Computed values

amorphous SiO2 with 4.1 OH/nm², loss peak (mostly the O-H stretch of hydrogen-bonded OH bonded to Ru and Si) in the infrared difference spectrum (after less before, reacting groups only, field normal to the surface, 20 cm-1 line width) of the step O-H* + O-Ru(C5H5)* → (O)2Ru* + CpH (earlier: RuCp2 binds at O-H and loses Cp as CpH), cell covering 1.5 square nanometres by r2SCAN+rVV10 (remark: such values missed their lab check in r2SCAN+rVV10; one small patch, and a learned potential made the glass; the product may have lower forms) -> harmonic vibrational frequency 3362 cm-1
tungstenite (WS2) in P63/mmc, complex of a H interstitial and Mo replacing W (H(i)–Mo(W)), 2H polytype, at the measured lattice, charge 0, Cs symmetry, local vibrational mode: the 2nd highest of 4, a bend or wag of H across its bond to S by DFT (PBEsol) -> harmonic frequency 592 cm-1
CuAu-I ordered In0.5Ga0.5As in P-4m2, complex of Zn replacing Ga and Si replacing In (Zn(Ga)–Si(In)), In and Ga in alternate (001) planes (the real alloy is mostly random), charge 0, C1 symmetry, local vibrational mode: the highest of 3 by RPBE at r2SCAN's lattice -> ω_harm (64-site cell, 1 k-point) 374 cm-1
β-Si3N4(0001) functionalized with NH2 at 6.0/nm² and NH at 6.0/nm², band of the twist of NH2 bonded to Ru and Si (mixed with the wag of NH2 bonded to Ru and Si; one mode per cell) at the reacting site after the step Ru(chd)(CO)3 → Ru(chd)(CO)2* + CO (chd = 1,3-cyclohexadiene), cell covering 1.5 square nanometres by DFT (PBEsol) (remark: such values missed their lab check in r2SCAN+rVV10; the product may have lower forms) -> harmonic vibrational frequency 1010 cm-1
HfO2 in Pca21, Ti on Hf's site next to interstitial H, charge -2, C1 symmetry, local vibrational mode: the highest of 3 by r2SCAN meta-GGA -> harmonic frequency 1580 cm-1, wavenumber ν̃ in the harmonic approximation for ²H on the defect's H site 1128 cm-1
alpha-quartz GeO2, complex of Y replacing Ge and P replacing Ge (Y(Ge)–P(Ge)), charge 0, C1 symmetry, local vibrational mode: the 2nd highest of 9, mainly a stretch of O-P by r2SCAN meta-GGA (remark: its lab check passed, but had no case like this) -> harmonic frequency 1079 cm-1, ω_harm (¹⁶O→¹⁸O, one O at 1.54 Å from defect P) 1043 cm-1
3C-SiC in F-43m, C on Si's site next to interstitial H, 3C polytype, charge +1, C3v symmetry, local vibrational mode: the highest of 4, mainly a stretch of C-H by HSE06 at r2SCAN's lattice -> ω_harm (90-site cell, 1 k-point) 3109 cm-1
monoclinic ZrO2, complex of N replacing O and Ca replacing Zr (N(O)–Ca(Zr)), charge +3, at a 3-fold site of O, C1 symmetry, local vibrational mode: the 2nd highest of 3, mainly a stretch of O-N by r2SCAN meta-GGA (remark: its lab check passed, but had no case like this; the structure may be metastable in r2SCAN) -> harmonic frequency 1180 cm-1, ν̃_harm (¹⁴N → ¹⁵N at the defect's N) 1155 cm-1, ω_harm (¹⁶O→¹⁸O, one O at 1.28 Å from defect N) 1157 cm-1